DFT results

ferroelectric orthorhombic hafnium dioxide, H_i–H_i complex, q = +1, S = 1/2, approximately C1 symmetry | HSE06 (remark: this charge is never the stable one; the electron may be partly the host's own) | total hydrogen spin population 0.28 electrons | total hafnium spin population 0.40 electrons | total oxygen spin population 0.32 electrons
Ta on Mo's site beside an adatom of H in free-standing monolayer 2H-MoTe2 | HSE06 (remark: the same atoms are lower as another defect; not checked against measurements) | formation energy when neutral (from bcc Ta, H2 gas and bcc Mo) 0.23 eV
magnesium-doped ZrO2 in the polar Pca2_1 phase, Mg on 3.12% of cation sites with compensating V_O on 1.56% of O sites, coherent with the (001) plane of the polar phase at +3% biaxial strain, in its own most stable orientation, one SQS supercell (Zr31MgO63) | r²SCAN (remark: not checked against measurements) | shortest cell edge in the pseudocubic setting 4.991 angstrom | bpc (apc ≤ bpc ≤ cpc) 5.222 angstrom | longest cell edge in the pseudocubic setting 5.435 angstrom
amorphous InGaZnO_x (In/Ga/Zn molar ratio 1/1/2), H atom (of a hydroxyl; nearest O at 0.983 and 2.06 Å; its O has Zn at 2.03 Å (which has 4 O), Zn at 2.11 Å (5 O), In at 2.18 Å (6 O)) at interstitial H (charge +1; as a hydroxyl; nearest metals In at 2.5 Å, Zn at 2.5 Å, Zn at 2.5 Å, Ga at 2.9 Å and In at 3.2 Å) | LAK on r²SCAN geometries (remark: such values missed their lab check, which had only other elements; a learned potential made the glass) | nuclear quadrupole coupling constant C_Q of ²H 0.244 MHz | electric-field-gradient (EFG) asymmetry η 0.05
anatase-type TiO2 with Ti-site co-doping by 2 La and 1 W per 8 formula units, relaxed to zero stress, lowest-energy configuration sampled, SG P1, axes as in ideal anatase, a ≤ b | PBEsol (remark: not checked against measurements; the anatase cell is probably only metastable; the anatase cell is partly reconstructed; includes local shifts around the defects) | mean polar displacement Δ_Ti along a 0.015 angstrom | mean Ti polar displacement along the b axis 0.185 angstrom | avg. Ti polar shift ∥ c 0.050 angstrom | ionic polarisation using formal charges 9.5 μC cm⁻²
CuAl2 (space group I4/mcm), Ti on Cu's site | RPBE (remark: not checked against measurements) | formation energy relative to the most stable Ti site in the extreme Cu-rich limit, where a native defect has zero formation energy 1.71 eV | formation energy relative to the most stable Ti site in the extreme Al-rich limit, where a native defect has zero formation energy 0.58 eV | formation energy above that of the most favorable Ti site, for chemical potentials at the middle of their allowed range 1.15 eV
wet-etch step in which aqueous H2PO4⁻ breaks the Al-N bond of the AlN cluster model Al(OH)2(H2O)-NHAl(OH)2(H2O), 3 additional explicit water molecules, 1 M etchant, pathway in which the metal first binds the incoming group | r²SCAN-D4/SMD//B3LYP-D4 (remark: this method missed its lab check; the metal has fewer neighbors than in many solids, so may react far more easily than its film; the metal may hold too few waters; ωB97M-V's barriers on metals are below measured ones; forms with a further bridge, which can be much lower, were left out) | largest free energy barrier at 25 °C measured from the reactants or any preceding minimum 42.1 kJ mol⁻¹ | decadic logarithm of the Eyring–Polanyi rate per bond in s⁻¹ at 25 °C with etchant at 1 mol dm⁻³ 5.4
cubic gold (space group Fm-3m, #225), Au-site Ga at the energy barrier top for 1/6[11-2] shear on (111) | PBEsol on r²SCAN geometries (remark: not checked against measurements) | ΔE_seg (site adjacent to the fault plane, nearest position, negative = segregation favored) -0.060 eV
bare amorphous InGaZnO4, C atom (in C2H6Ga; bonded to 3 H and Ga; C-Ga 1.97 Å) of reacted GaMe3 (split into C2H6Ga (on O) and CH3 (on Ga)), coverage 0.86 per nm² | r²SCAN ΔSCF on r²SCAN+rVV10 geometries (remark: not checked against measurements; one small patch, and a learned potential made the glass; other products may be lower) | EB(C 1s) − EB(C 1s, C bonded to 3 H and Ga in gas-phase GaMe3) 0.33 eV | initial-state part of the C 1s shift (relative to C bonded to 3 H and Ga in gaseous GaMe3) 1.60 eV | final-state (screening) part of the C 1s shift (relative to C bonded to 3 H and Ga in gaseous GaMe3) -1.27 eV
the reaction SiCl3OC(CH3)(CHC(CH3)(O))* → acac* + SiCl3* on Co/Si-terminated CoSi(100), acac: acetylacetonate | rev-vdW-DF2 (remark: not checked against measurements; a lower, chelated state may have been missed) | energy change of the surface reaction, each species adsorbed on its own -0.62 eV
gas-phase reaction GaEt3(NCMe) → GaEt3 + MeCN, NCMe: acetonitrile | r²SCAN-D4//PBE0-D3(BJ) (remark: this method missed its lab check) | BDE at 298 K 47.1 kJ mol⁻¹
V_O near the a-SiO2/a-InGaZnO4 interface, model 2, 5.4 Å into the amorphous SiO2 from interface 1, total charge 0, reaction: Si-Si + HCl → Si-Cl + H-Si | RPBE (remark: one path at one site in one model; may include a change elsewhere in the stack; not checked against measurements) | initial-state energy on the reaction path, measured from the bare neutral site and isolated HCl 0.59 eV | ETS relative to neutral site + HCl(g) 2.25 eV | final-state energy relative to the isolated neutral site and gas-phase HCl 0.72 eV